Calculated properties

low-density amorphous InGaZnO₄ (5.53 g/cm³), O atom (bonded to 2 In and 1 Ga; 3.83 Å from the defect) at an O vacancy (charge 0; the missing O was bonded to 4 In; nearest metals In at 2.0 Å, In at 2.1 Å, In at 2.5 Å, In at 2.5 Å and Ga at 3.5 Å)
functional: LAK on r2SCAN geometries
remark: such values missed their lab check; a learned potential made the glass
quadrupole coupling C_Q of ¹⁷O: 6.62 MHz